DFT results

With r²SCAN+rVV10, we obtain for trimethylgallium adsorbed on a full inhibitor layer of aniline (bound by aniline → C6H6N* + ½ H2; 2.6 per nm²) on bare molybdenum(110) (A = 1.54 nm² per cell) (remark: not checked against measurements) a molecular adsorption energy (negative if bound) of -0.71 eV.
Calculations on the Σ41 (338)[1-10] symmetric tilt grain boundary in bcc Nb with r²SCAN yield a shortest Nb-Nb distance of 2.47 Å.
With CCSD(T) with measured sublimation enthalpies, we obtain for the overall ALD reaction RuCl₄(g) + 4 Al(CH₃)₃(g) → Ru(s) + 4 Al(CH₃)₂Cl(g) + 4 CH₃(g) a reaction enthalpy at 298 K of -1.05 eV.
With r²SCAN+rVV10//rev-vdW-DF2, we obtain for the reaction Ni(Me-amd)2(g) + 2/3 Si3H8(g) → NiSi2(s) + HMe-amd(g) + CH3NCCH2(g) + CH2NH(g) + 8/3 H2(g) (HMe-amd: N,N'-dimethylacetamidine, Me-amd: N,N'-dimethylacetamidinate) (remark: this method missed its lab check, putting depositions too far uphill) an electronic reaction energy of 0.27 eV, a reaction free energy with each gas at 1 bar (200 °C) of -2.42 eV, a reaction free energy with each gas at 1 bar (300 °C) of -2.93 eV and a reaction free energy with each gas at 1 bar (400 °C) of -3.43 eV.
With r²SCAN ΔSCF on r²SCAN+rVV10 geometries, we obtain for a C atom (in C4H11NSi; bonded to 3 H and Si) of reacted SiMe3(NMe2) (split into C4H11NSi (on N and Si), H (on N) and CH3 (on Si)) on bare β-Si3N4(0001) (coverage 0.67 per nm²) (remark: its lab check passed, but had no case like this; the surface is metastable, as it has a lower form; other products may be lower) a core-level C 1s binding energy (from the vacuum level of the adsorbate-free surface, calibrated to one measured line) of 290.33 eV.
Calculations on an O atom (bonded to H and C; donating an H bond to O) of intact adsorbed hexafluoroacetylacetone (enol) on pristine (0001) facet of α-phase Al₂O₃ (adsorbate coverage of 0.73 per nm²) with r²SCAN ΔSCF on r²SCAN+rVV10 geometries (remark: its lab check passed, but had no case like this; at best metastable, as a reacted form is lower; a bond of the surface opens) yield a core-level O 1s binding energy (from the vacuum level of the adsorbate-free surface, calibrated to one measured line) of 538.73 eV, a core-level O 1s binding-energy shift (relative to the substrate's own line) of 3.39 eV, an initial-state part of the O 1s shift (relative to the substrate's own line) of 2.54 eV and a final-state (screening) part of the O 1s shift (relative to the substrate's own line) of 0.85 eV.
With scalar-relativistic r²SCAN, we obtain for a neutral K atom interacting with a neutral Sr atom in vacuum (lowest electronic state found, unrestricted calculation) an expectation value of S² (2 Å apart) of 0.81, an expectation value of S² (2.2 Å apart) of 0.88, an expectation value of S² (2.4 Å apart) of 0.90, an expectation value of S² (2.6 Å apart) of 0.92, an expectation value of S² (2.8 Å apart) of 0.93 and an expectation value of S² (3 Å apart) of 0.94.
Calculations on the reaction NH2* → NH* + H* on Al/Ir-terminated IrAl(110) with optB88-vdW//rev-vdW-DF2 (remark: not checked against measurements) yield a reaction energy (each species adsorbed separately) of -0.22 eV.
With transition-state theory on HSE06-D3(BJ)//r²SCAN+rVV10, we obtain for the reaction SiHCl3(g) → SiCl3* + H* (dissociative adsorption) at the two atoms of one dimer (bare Si and bare Si) on otherwise chlorine-terminated Si(001)-2×1 surface (in-plane supercell area of 2.36 nm²) (remark: r2SCAN+rVV10 missed its lab check on barriers) a log10 of the rate of crossing the barrier in s⁻¹ (from the gas at 1 Torr, per free site, 400 °C) of 1.2, a log10 of the rate of crossing the barrier in s⁻¹ (from the gas at 1 Torr, per free site, 600 °C) of 1.2, a log10 of the rate of crossing the barrier in s⁻¹ (from the gas at 1 Torr, per free site, 800 °C) of 1.3, a log10 of the rate of crossing the barrier in s⁻¹ (from the gas at 1 Torr, per free site, 1000 °C) of 1.4, a log10 of the rate constant of crossing the barrier in s⁻¹ (from the adsorbed state, 400 °C) of 7.1 and a log10 of the rate constant of crossing the barrier in s⁻¹ (from the adsorbed state, 600 °C) of 8.3.
With r²SCAN, we obtain for Cl occupying the oxygen site in underdense a-InGaZnO₄ (ρ = 4.75 g cm⁻³) (charge +1, as a chloride ion, with Cl bonded to In at 2.49 Å, In at 2.65 Å, Zn at 2.75 Å) (remark: a learned potential made the glass) a highest harmonic wavenumber of the defect's atoms, with the host held of 268 cm-1 and a Bader charge of that Cl of -0.61 e.
Calculations on an O atom (bonded to 1 In and 3 Zn; 2.64 Å from the defect) at an O vacancy holding one H (charge -1; as H on metal; the missing O was bonded to 1 In and 3 Zn; nearest metals Zn at 2.0 Å, Zn at 2.1 Å, Zn at 2.4 Å, In at 2.5 Å and Zn at 3.1 Å) in indium zinc oxide (amorphous, 1 In per 3 Zn) with r²SCAN (remark: such values missed their lab check; a learned potential made the glass; it may ionize in a larger cell; metals trap two of the electrons, and in HSE06 such forms are almost never as stable as charge +1; includes a lasting rearrangement of the glass) yield a quadrupole coupling C_Q of ¹⁷O of 4.86 MHz and a field-gradient asymmetry η of 0.44.
Calculations on the removal of one surface atom as SiF3(g) on initially bare Si0.5Ge0.5(100), with buckled dimers (p(2×2)), after adsorbing 16.3 F per nm² (surface area of 1.23 nm² per cell) with HSE06//r²SCAN+rVV10 (remark: not checked against measurements; a rebuilt layer, which a real surface needn't reach; an upper bound; one random arrangement of the alloy) yield a removal energy (at the easiest site found, with any ligands taken from the surface) of 2.58 eV.
With HSE06, we obtain for an Al atom (bonded to 5 O at 1.73 to 1.91 Å; 4.3 Å into the amorphous Al2O3 from the interface) in a stack of all-amorphous Al₂O₃-on-SiO₂ stack (remark: one small model of the interface) an intrinsic-atomic-orbital (IAO) charge of Al (ground state) of 1.33 e.
Calculations on a surface Si atom (bonded to 4 Ni, and to Si of the adsorbate; 0.1 Å above the adsorbate-free surface's top heavy atom) beside reacted SiH(NMe2)3 (split into C6H18N3Si (on Si) and H (on Ni)) on bare NiSi(010), in the setting Pnma, whose b is the shortest axis (coverage 0.89 per nm²) with r²SCAN ΔSCF on r²SCAN+rVV10 geometries (remark: its lab check passed, but had no case like this; the thin slab distorts; the surface is metastable, as it has a lower form; other products may be lower) yield a core-level Si 2p3/2 binding energy (from the Fermi level, calibrated to one measured line) of 99.19 eV, a core-level Si 2p3/2 binding-energy shift (relative to the substrate's own line) of -0.37 eV, an initial-state part of the Si 2p3/2 shift (relative to the substrate's own line) of -0.36 eV and a final-state (screening) part of the Si 2p3/2 shift (relative to the substrate's own line) of -0.01 eV.
With ωB97X-D3(BJ), we obtain for gaseous Ti(CF3)Cl3⁻ (doublet, anion of: trichloro(trifluoromethyl)titanium) a largest Cl-Ti-Cl angle of 117 degrees.
With ωB97M-V//ωB97X-D3(BJ), we obtain for gaseous CuEt (name: ethylcopper) a Cu 4s share of the extra electron's orbital in the relaxed anion of 57 %, a C 2p share of the extra electron's orbital in the relaxed anion of 13 %, a Cu 3d share of the extra electron's orbital in the relaxed anion of 4 %, a C 2s share of the extra electron's orbital in the relaxed anion of 4 %, a share of the extra electron's orbital in the relaxed anion that lies outside the free atoms' occupied shells of 21 % and a root-mean-square radius of the extra electron's orbital in the relaxed anion of 2.9 Å.
With DD-RSH-CAM, we obtain for Ti in an interstitial position in B₄C in Cm a distance from the Ti atom to its nearest neighbour, C (charge +4) of 1.90 Å, a distance from the Ti atom to its nearest neighbour, B (charge +3) of 2.07 Å, a distance from the Ti atom to its nearest neighbour, B (charge +2) of 2.01 Å, a distance from the Ti atom to its nearest neighbour, C (charge +1) of 1.99 Å, a distance from the Ti atom to its nearest neighbour, B (charge 0) of 1.94 Å and a distance from the Ti atom to its nearest neighbour, B (charge -1) of 1.96 Å.
With B2GP-PLYP-D3(BJ)//ωB97X-D3(BJ), we obtain for the gas-phase dissociative ionization e⁻ + SnMe3F → SnMe3 + F⁺ + 2 e⁻ (remark: not checked against measurements) a thermochemical threshold energy at 0 K of 22.67 eV.
With r²SCAN+rVV10, we obtain for the etch step (*O)Si(CH3)3 + HF(g) + NH3(g) → (*O)SiF(CH3)2 + CH4(g) + NH3(g) (HF replacing CH3, with NH3 as the proton's relay) on TMS-capped α-cristobalite SiO₂(101) (2.4 OTMS/nm², 2.4 OH/nm²) (surface area of 1.63 nm² per cell) a length of the new Si-F bond in the product of 1.60 Å.
With PBEsol ΔSCF on r²SCAN+rVV10 geometries, we obtain for a Si atom (bonded to 3 H and N, and to 3 Cu of the surface; one of 2 alike) of intact adsorbed trisilylamine on clean (111) surface of copper (adsorbate coverage of 1.14 per nm²) (remark: not checked against measurements) a core-level Si 2p3/2 binding-energy shift (relative to Si bonded to 3 H and N in gaseous SiH3(NSi2H6), after adding the adsorbate-free surface's work function) of -1.39 eV.
With RPBE//r²SCAN+rVV10, we obtain for the reaction Si2H6(g) → Si2H5* + H* (dissociative adsorption; Si2H5 goes to the Ge atom and H to the Si atom) at the two atoms of one dimer (bare Si and bare Ge) on clean (2×1)-reconstructed Si₀.₇₅Ge₀.₂₅(001) under −1.0% epitaxial strain, matched to Si (A = 2.36 nm² per surface cell) (remark: r2SCAN+rVV10 missed its lab check on barriers; one random arrangement of the alloy) an activation barrier (from the adsorbed state) of 0.32 eV, a transition-state energy (relative to the separated reactants) of 0.46 eV, a reverse barrier of 1.60 eV and an overall barrier (largest rise from any state to a later one) of 0.46 eV.
Calculations on the Al_Ti substitutional defect in the TiN(001)/m-HfO₂(010)/TiN(001) heterostructure (interface 1, electrode-side interfacial plane, coordination 5 N + 1 O, 9.4×10^13 cm^-2) with r²SCAN (remark: one site in one model; not checked against measurements) yield a formation energy at the electrode's Fermi level (against fcc Al and hcp Ti) of 1.47 eV.
Calculations on substitutional Hf (Ir site) at the 1/2⟨110⟩ dislocation of 60° character in Ir in Fm3̄m (dislocation with b = 1/2⟨110⟩ lying along ⟨110⟩ in the (111) slip plane, defect–image distance 8.1 Å along the line) with RPBE on PBEsol geometries (remark: the same calculation in r2SCAN missed its lab check in other metals) yield a binding energy to the dislocation (positive if they attract) of 0.92 eV.
With LDA, we obtain for wurtzite GaN with Be on 4.17% of the cation sites and Sn on 4.17% of the cation sites (stress-free, one quasi-random Ga44Be2Sn2N48 cell) (remark: not checked against measurements) a static permittivity perpendicular to c (at fixed strain) of 9.96 and a static permittivity along c (at fixed strain) of 11.00.